Task: estimate the DFT (PBE) result for monoclinic Ga2FeMnF10 [C2/m].
Answer: shortest bond length from Fe to its first coordination sphere 1.919 angstrom and longest center-to-vertex distance in the Fe coordination polyhedron 1.919 angstrom

Q: What does DFT (PBE) give for MnFeB8 [P2/m]?
A: The shortest bond length from Fe to its first coordination sphere is 1.998 angstrom and the longest center-to-vertex distance in the Fe coordination polyhedron is 2.243 angstrom.